DFT results

r²SCAN+rVV10 with HSE06 band edges gives a missing strontium atom in Sr3Te2S in I4/mmm, tetragonal (position 2a, x/a = 0, y/b = 0, z/c = 0) a no-phonon line energy for electron trapping by the defect in charge state -1 of 1.82 eV, an E_rel (e⁻ capture at q = -1) of 0.46 eV, a mean phonon energy of the q → q − 1 electron-capture transition with q = -1 of 16 meV, a lower limit of the Huang-Rhys parameter for electron capture at q = -1 of 27.7, a configuration-coordinate crossing-point barrier for electron capture by the -1 charge state of 1.02 eV and an E_em (radiative e⁻ capture, initial charge -1) of 1.37 eV.
r²SCAN gives ThCr2Si2-type SrCo2P2(101) in I4/mmm, tetragonal (terminated by a half layer of Sr, with Co beneath) a work function Φ of 2.60 eV.
r²SCAN predicts that GdMg3(111) in Fm-3m, cubic (terminated by a half layer of Mg, with Mg and Gd beneath) has a direction-averaged surface stress (tensile positive) of 0.5 N/m.
r²SCAN+rVV10 with HSE06 band edges gives an oxygen atom occupying an antimony lattice site in wurtzite indium(III) antimonide (Δμ at the growth limit of lowest defect ΔH_f) (remark: further charges may be stable) an E_form (E_F at midgap) of 2.43 eV.
r²SCAN+rVV10 with HSE06 band edges predicts that Cs2Te3 in Cmc21, orthorhombic has a Fermi-level limit for hole doping measured upward from the top of the valence band of -0.03 eV and an n-type Fermi-level limit below the conduction band edge of -0.42 eV.
r²SCAN gives Ba2MgH6(01-11) in P-3m1, trigonal (terminated by 2 H, with H beneath) a surface formation energy of 0.50 J/m2.
r²SCAN+rVV10 gives C10H14CuIS2 in C2/m, monoclinic a formation energy from the elements of -0.09 eV atom⁻¹.
r²SCAN predicts that a neutral O vacancy in Y(SeO3)F in P21/m (site 2e at 0.08 0.25 0.48, O-rich) has a defect formation enthalpy ΔH_f of 3.09 eV.